Simulation summary

formula  symmetry  case  theory  remark  result
α-quartz SiO₂  -  Au substitutional on Si (Au(Si)), charge 0, spin 1/2, about C1 symmetry, nucleus: O with 2 Si at 1.61 to 1.63 Å, 2.46 Å from the atom with the most spin  DD-PBE0 on HSE06 geometries  -  ¹⁷O A_iso -0.85 MHz; axial component of the ¹⁷O hyperfine tensor, (A∥ − A_iso)/2 -6.14 MHz; ¹⁷O quadrupole coupling constant -4.89 MHz; Voronoi atomic spin population ρ 0.031 electrons
monoclinic HfO2  P21/c  In on Hf's site next to a vacancy of O, charge +2, spin 1/2, on the O site with 3 Hf at a mean 2.08 Å, about C1 symmetry, nucleus: O with 3 Hf at 2.04 to 2.20 Å, 2.5 Å from the atom with the most spin  r2SCAN on HSE06 geometries  in a test radical the isotropic part was over 25% off the all-electron value  ¹⁷O A_iso -30.5 MHz; axial component of the ¹⁷O hyperfine tensor, (A∥ − A_iso)/2 -26.0 MHz